Simulation summary

| crystal | space group | functional | result |
|---|---|---|---|
| (001)-oriented MgScCrS4 surface | Imma | r²SCAN | surface energy 0.66 J/m2 |
| Sc3HgN | Pm-3m | r²SCAN | volume 17.3 Å³/atom |